DFT results

formula, symmetry, system, method, remark, result
orthorhombic ordered Mo0.5W0.5Te2, Pmn21, -, PET-MAD-S 1.6 (machine-learned potential), doubtful: it includes the strain energy of another functional's geometry, formation energy -0.20 eV per atom
monoclinic Zn2Cd3MgS6, Cm, -, LDA, -, theoretical band gap 1.50 eV
trigonal Sn6CuAu2Ni3, P-3m1, -, r2SCAN, -, density of states within about 0.4 eV of the Fermi level 0.411 states/eV per atom
orthorhombic AlCr5, Cmmm, "Si(Al) center, 1 out of 4", r2SCAN, doubtful, net spin moment of the cell 11 μB; largest spin moment on one atom 2.555 μB